DFT results

We ran PBE on an isolated sheet of Sn4S5TeSe2 and found that its energy of mixing from Sn4S5Se3 and Sn4S5Te3 as such sheets is 1.302 meV/atom.